Calculated properties

Q: What does DFT-PBE give for Ir2MnSi [Fm-3m]?
A: The crystal density is 14.21 g/cm^3, the E_hull (compound itself excluded from the hull) is 160 meV atom⁻¹, the atomization energy per atom is 6.13 eV per atom and the total DOS at the Fermi energy is 0.38 per eV per atom.

Task: estimate the DFT-PBE result for O6 Sn3 W1 [R3].
Answer: crystal density 5.78 g/cm^3, E_hull (compound itself excluded from the hull) 194 meV atom⁻¹ and atomization energy per atom 5.12 eV per atom

Q: What does DFT-r2SCAN give for Ir2 Li3 [R3̄m]?
A: The crystal density is 9.64 g/cm^3, the E_hull (compound itself excluded from the hull) is 120 meV atom⁻¹, the atomization energy per atom is 3.98 eV per atom and the total DOS at the Fermi energy is 0.65 per eV per atom.

Task: estimate the r2SCAN+rVV10 result for Mg2Os(CN)6 [P-31m].
Answer: crystal density 3.18 g/cm^3, E_hull (compound itself excluded from the hull) 155 meV atom⁻¹ and atomization energy per atom 6.09 eV per atom

Q: What does DFT-r2SCAN give for S1 Te1 Zn2 [I4̄2d]?
A: The crystal density is 5.09 g/cm^3, the E_hull (compound itself excluded from the hull) is 39 meV atom⁻¹ and the atomization energy per atom is 2.78 eV per atom.

Q: What does DFT-r2SCAN give for C1 Ru2 Si1 Th1 [Cmcm]?
A: The crystal density is 9.97 g/cm^3, the E_hull (compound itself excluded from the hull) is -26 meV atom⁻¹, the atomization energy per atom is 6.84 eV per atom and the total DOS at the Fermi energy is 0.37 per eV per atom.

Q: What does DFT-r2SCAN give for Al2 P4 Zn1 [P2₁/c]?
A: The crystal density is 2.86 g/cm^3 and the atomization energy per atom is 3.69 eV per atom.

Q: What does DFT-PBE give for theta-copper dialuminide [I4/mcm]?
A: The crystal density is 4.36 g/cm^3, the E_hull (compound itself excluded from the hull) is 23 meV atom⁻¹, the atomization energy per atom is 3.63 eV per atom and the total DOS at the Fermi energy is 0.35 per eV per atom.
Experiment gives CuAl2 (I4/mcm) a density of 4.36 g/cm³ (θ).

Task: estimate the r2SCAN+rVV10 result for As2 Pb2 Ra1 [R3̄m].
Answer: crystal density 8.04 g/cm^3, E_hull (compound itself excluded from the hull) -87 meV atom⁻¹ and atomization energy per atom 3.43 eV per atom

Task: estimate the r2SCAN+rVV10 result for GaF [P4/nmm].
Answer: crystal density 4.86 g/cm^3, atomization energy per atom 3.61 eV per atom and total DOS at the Fermi energy 0.051 per eV per atom

Task: estimate the DFT-r2SCAN result for K3Cd2F7 [Cmc21].
Answer: crystal density 3.82 g/cm^3, E_hull (compound itself excluded from the hull) 5 meV atom⁻¹ and atomization energy per atom 3.64 eV per atom

Q: What does r2SCAN+rVV10 give for K1 Li2 S4 Ta1 [I4̄2m]?
A: The crystal density is 3.23 g/cm^3, the E_hull (compound itself excluded from the hull) is 36 meV atom⁻¹ and the atomization energy per atom is 4.49 eV per atom.